Computed values

compound  case  method  remark  result
amorphous In-Ga mixed oxide with a molar In-to-Ga ratio of 1:1  In atom (bonded to 5 O; to 6 O without the defect; 2.25 Å from the defect) at an O vacancy (charge 0; the missing O was bonded to 2 In and 1 Ga; nearest metals Ga at 1.6 Å, In at 2.0 Å, In at 2.3 Å, In at 3.6 Å and In at 3.7 Å)  LAK on r2SCAN geometries  such values missed their lab check, which had only other elements; a learned potential made the glass  ¹¹⁵In quadrupolar coupling constant C_Q -319 MHz
amorphous In-Ga oxide (In:Ga = 2:1)  In atom (bonded to 5 O; 2.72 Å from the defect) at an O vacancy with one H 2.8 Å away (charge -1; as H on metal; the missing O was bonded to 2 In and 2 Ga; the metals nearest to the vacant site are In at 1.8 Å, Ga at 1.9 Å, In at 2.2 Å, Ga at 2.5 Å and Ga at 3.6 Å)  DFT-r2SCAN  such values missed their lab check, which had only other elements; a learned potential made the glass; metals trap two of the electrons, and in HSE06 such forms are almost never as stable as charge +1; includes a lasting rearrangement of the glass  ¹¹⁵In quadrupolar coupling constant C_Q 287 MHz; EFG asymmetry parameter η 0.86